First-principles data

formula & symmetry & case & theory & remark & substitution energy [eV] \\
\hline
La$_3$NOS$_2$ & C2/m, no. 12 & Br$_{\mathrm{S}}$ center (6-fold site), site fraction 1/8 & r2SCAN+SOC & doubtful: it includes the strain energy of another functional's geometry & 1.05 \\